Simulation summary

At the PET-MAD-S 1.6 (machine-learned potential) level, trigonal AlBNP (No. 156) (under uniaxial strain of -2% in the [1-100] direction) shows an average lattice thermal conductivity at room temperature of 208.6 W/mK, a κph(300 K) perpendicular to the c axis of 244.1 W/mK, a lattice thermal conductivity in the c direction at room temperature of 137.8 W/mK and an average lattice thermal conductivity of the isotopically pure crystal at room temperature of 213.8 W/mK.
According to DFT (r2SCAN), tetragonal Mg-Ni-Au compound Mg2NiAu4 (No. 139) has an atomic volume of 17.3 Å³/atom.
According to PET-OMat-S (machine-learned potential), NiCd3O4 (Pmmm) has a highest zone-center phonon frequency of the computed cell of 486.8 cm-1.
According to DFT-PBEsol, cubic Gd-Ni-In compound GdNi4In (No. 216) has a minimum optical phonon frequency ω_min at the Γ point (imaginary modes negative) of 116.5 cm-1.
At the PET-OMat-S (machine-learned potential) level, hexagonal Sr-Zn-Sn compound SrZnSn (No. 194) shows a minimum optical phonon frequency ω_min at the Γ point (imaginary modes negative) of 20.66 cm-1.
According to vdW-DF-cx, orthorhombic V-W-Ir-Cu compound VWIrCu (No. 47) has an atomic volume of 13.5 Å³/atom.
At the HISS level, Ta6Cr2MoCo3 (Immm) shows a calculated energy gap of 0.00 eV.
According to DFT (r2SCAN), trigonal indium gallium aluminum nitride InGaAlN3 (No. 156) has an atomic volume of 12.4 Å³/atom.
According to DFT-PBEsol, cubic Ba2LuO6P (No. 225) ((001) biaxial strain, ε = +0.8%) has a calculated min. direct gap of 4.394 eV.
According to r²SCAN+SOC, CsRbAlGaS4 (C2) has a CBM effective mass of 0.37 m_0.
At the DFT (LDA) level, Zn3CoN (P4/mmm) (+2% uniaxial strain along [001], other dimensions held) shows a DOS within ~0.2 eV of EF of 0.443 states/eV per atom, a near-EF spin polarization of -8.36 % and a largest atomic spin magnetic moment of 0.537 Bohr magnetons.
According to DFT-PBEsol, Sc3Zn (I4/mmm) has a DOS within ~0.2 eV of EF of 1.629 states/eV per atom, an average band velocity magnitude at EF of 1.777 10⁵ m/s, a Drude ħω_p (rms average over x, y and z) of 3.236 eV, a ħω_p,ab of 3.042 eV, a c-axis Drude plasma frequency of 3.594 eV and a product of resistivity and electron mean free path, averaged over directions of 10.88 10⁻¹⁶ Ω m².